Calculated properties

* intermetallic Sc2Al (space group P63/mmc, No. 194), anti-site disordering, long-range order parameter S = 0.01, with 1 fully ordered and 0 fully disordered: GGA-PBEsol (remark: the lattice partly rebuilt itself on relaxing; a cell changed shape, which a film might not allow) density 3.08 g/cm³, volume change from the perfect crystal with as many sites (uncertain by 0.5 points or more) 1.7 %
* IrAl (space group Pm-3m), randomly placed W atoms on Ir sites, 6.1 per 100 lattice sites, or 12% of the Ir sites: GGA-PBEsol density 13.3 g/cm³, volume change from the perfect crystal with as many sites (uncertain by 0.5 points or more) 1.5 %
* ruthenium aluminide (RuAl) (space group Pm-3m, No. 221), randomly distributed Mg_Ru substitutional defects, 6.1 defects per 100 lattice sites, i.e. 12% of the Ru sublattice: GGA-PBEsol density 7.26 g/cm³, volume change from the perfect crystal with as many sites (uncertain by 0.5 points or more) 2.9 %
* cobalt aluminide (CoAl) (space group Pm-3m, No. 221), anti-site disordering, chemical long-range order 0.75 (1 ordered, 0 random), spin-polarized from a ferromagnetic start: GGA-PBEsol (remark: from only two cells) density 6.19 g/cm³, volume change from the perfect crystal with as many sites (uncertain by 0.5 points or more) 2.8 %
* polar orthorhombic (Pca21) Hf0.5Zr0.5O2 with Sr on 6.25% of the cation sites and Nb on 12.5% of the cation sites, σ = 0, single SQS configuration, Hf13Zr13Nb4Sr2O64: r2SCAN+rVV10 density 7.757 g/cm³, effective polar phonon frequency 280 cm-1
* nickel monoaluminide (NiAl) (space group Pm-3m, No. 221), randomly distributed Mg_Al substitutional defects, 11.8 defects per 100 lattice sites, i.e. 24% of the Al sublattice: GGA-PBEsol density 5.84 g/cm³, volume change from the perfect crystal with as many sites (uncertain by 0.5 points or more) 3.7 %
* solid Dy(C12H26N5)(C5H5)2 (C12H26N5 has SMILES CC(C)N=C(N=C(N(C)C)N(C)C)[N-]C(C)C), molecular crystal, space group P-1, Z = 2 in the primitive cell: rev-vdW-DF2 density 1.567 g/cm³
* solid Fe2(hmds)2(NHtBu)2, molecular crystal in P21/c with Z = 2 in the primitive cell, ordered approximant of a disordered structure: rev-vdW-DF2 (remark: the crystal's bond lengths may be wrong, to judge by measurements) density 1.158 g/cm³, lattice constant along the unique axis 9.341 Å